Simulation summary

When the 9 non-hydroxyl O atoms (those within 4 Å of the defect) at interstitial H (charge -1; as a hydroxyl; nearest metals Zn at 2.4 Å, Ga at 2.6 Å, In at 2.6 Å, In at 2.9 Å and Zn at 3.2 Å) in amorphous-phase InGaZnO4 is calculated with r2SCAN meta-GGA (remark: not checked against measurements; a learned potential made the glass; it may ionize in a larger cell; metals trap two of the electrons, and in HSE06 such forms are almost never as stable as charge +1; includes a lasting rearrangement of the glass; without the cell's charged background, about 0.2 eV higher per unit of positive charge), the average defect-induced change in the initial-state O 1s binding energy of the same atoms is -0.14 eV.
When the 16 O atoms (those within 4 Å of the defect) at an O vacancy holding one H (charge -1; as H on metal; the missing O was bonded to 1 In and 2 Ga; nearest metals In at 1.6 Å, Ga at 1.7 Å, Ga at 2.0 Å, Zn at 3.4 Å and In at 3.8 Å) in amorphous phase of In-Ga-Zn-O with 1:2:1 cation stoichiometry is calculated with r2SCAN meta-GGA (remark: not checked against measurements; a learned potential made the glass; metals trap two of the electrons, and in HSE06 such forms are almost never as stable as charge +1; without the cell's charged background, about 0.2 eV higher per unit of positive charge), the average defect-induced change in the initial-state O 1s binding energy of the same atoms is -0.12 eV.
We ran r2SCAN meta-GGA on the 12 O atoms (those within 4 Å of the defect) at an O vacancy holding one H (charge -1; as H on metal; the missing O was bonded to 3 In and 1 Zn; nearest metals Zn at 1.8 Å, In at 2.2 Å, In at 2.7 Å, In at 2.8 Å and In at 3.4 Å) in amorphous phase of In-Ga-Zn-O with 2:1:1 cation stoichiometry (remark: not checked against measurements; a learned potential made the glass; it may ionize in a larger cell; metals trap two of the electrons, and in HSE06 such forms are almost never as stable as charge +1; without the cell's charged background, about 0.2 eV higher per unit of positive charge) and found that its average defect-induced change in the initial-state O 1s binding energy of the same atoms is 0.17 eV.
When the 12 non-hydroxyl O atoms (those within 4 Å of the defect) at interstitial H (charge -1; as a hydroxyl; nearest metals In at 2.3 Å, Zn at 2.4 Å, In at 2.5 Å, Zn at 2.5 Å and In at 2.7 Å) in amorphous phase of In-Ga-Zn-O with 4:1:1 cation stoichiometry is calculated with r2SCAN meta-GGA (remark: not checked against measurements; a learned potential made the glass; it may ionize in a larger cell; metals trap two of the electrons, and in HSE06 such forms are almost never as stable as charge +1; without the cell's charged background, about 0.2 eV higher per unit of positive charge), the average defect-induced change in the initial-state O 1s binding energy of the same atoms is -0.08 eV.
When the 12 O atoms (those within 4 Å of the defect) at an O vacancy (charge +2; the missing O was bonded to 1 Ga and 3 Zn; nearest metals Zn at 2.2 Å, Ga at 2.5 Å, Zn at 2.6 Å, Zn at 2.7 Å and Zn at 3.4 Å) in amorphous In-Ga-Zn oxide (In:Ga:Zn = 1:3:6) is calculated with r2SCAN meta-GGA (remark: not checked against measurements; a learned potential made the glass; without the cell's charged background, about 0.2 eV higher per unit of positive charge), the average defect-induced change in the initial-state O 1s binding energy of the same atoms is 0.21 eV.
We ran r2SCAN meta-GGA on the 19 O atoms (those within 4 Å of the defect) at an O vacancy holding one H (charge -1; as H on metal; the missing O was bonded to 4 In; nearest metals In at 1.7 Å, In at 1.9 Å, In at 2.2 Å, In at 3.1 Å and In at 3.7 Å) in amorphous phase of In-Ga-Zn-O with 10:1:1 cation stoichiometry (remark: not checked against measurements; a learned potential made the glass; it may ionize in a larger cell; metals trap two of the electrons, and in HSE06 such forms are almost never as stable as charge +1; without the cell's charged background, about 0.2 eV higher per unit of positive charge) and found that its average defect-induced change in the initial-state O 1s binding energy of the same atoms is -0.05 eV.
We ran r2SCAN meta-GGA on the 10 O atoms (those within 4 Å of the defect) at an O vacancy holding one H (charge -1; as H on metal; the missing O was bonded to 2 In and 1 Ga; nearest metals Ga at 1.7 Å, In at 2.3 Å, In at 2.4 Å, Ga at 3.1 Å and In at 3.2 Å) in amorphous ternary oxide containing indium and gallium in a mole ratio of 1 to 1 (remark: not checked against measurements; a learned potential made the glass; metals trap two of the electrons, and in HSE06 such forms are almost never as stable as charge +1; without the cell's charged background, about 0.2 eV higher per unit of positive charge) and found that its average defect-induced change in the initial-state O 1s binding energy of the same atoms is -0.06 eV.
We ran r2SCAN meta-GGA on the 12 non-hydroxyl O atoms (those within 4 Å of the defect) at interstitial H (charge +1; as a hydroxyl; nearest metals In at 2.5 Å, In at 2.7 Å, In at 2.7 Å, Zn at 2.8 Å and Zn at 3.0 Å) in amorphous phase of In-Ga-Zn-O with 5:1:6 cation stoichiometry (remark: not checked against measurements; a learned potential made the glass; without the cell's charged background, about 0.2 eV higher per unit of positive charge) and found that its average defect-induced change in the initial-state O 1s binding energy of the same atoms is 0.03 eV.